Calculated properties

Compound	System	Method	Ag self-force constant along the softest principal axis [eV/Å²]	Ag self-force constant in the principal direction of intermediate stiffness [eV/Å²]	on-site force constant of Ag along the stiffest direction [eV/Å²]
GaN (gallium(III) nitride)	silver-on-gallium substitution (AgGa), charge -2	PBEsol	5.5	5.5	7.6